First-principles data

When Y6GeSi2Te3 [C2/m] is calculated with r2SCAN+rVV10, the average net Bader charge per Y atom is 1.73 e, the average net Bader charge per Ge atom is -2.06 e, the average net Bader charge per Si atom is -2.09 e and the average net Bader charge per Te atom is -1.38 e.
We ran r2SCAN+rVV10 on MgSiS3 [P2_1/m] and found that its average net Bader charge per Mg atom is 1.70 e, its average net Bader charge per Si atom is 2.66 e and its average net Bader charge per S atom is -1.45 e.
We ran DFT-r2SCAN on Y2Zr4Ga3N3 [C2/c] and found that its average net Bader charge per Y atom is 1.66 e, its average net Bader charge per Zr atom is 1.55 e, its average net Bader charge per Ga atom is -1.20 e and its average net Bader charge per N atom is -1.96 e.
When CsYP2O7 [P2_1/c] is calculated with DFT-r2SCAN, the average net Bader charge per Cs atom is 0.91 e, the average net Bader charge per Y atom is 2.37 e, the average net Bader charge per P atom is 3.88 e and the average net Bader charge per O atom is -1.58 e.